First-principles data

La2B4O9 (P-1) by r2SCAN -> rms displacement along one axis at 298 K (La) 0.064 Å, rms displacement along one axis at 298 K (B) 0.067 Å, rms displacement along one axis at 298 K (O) 0.074 Å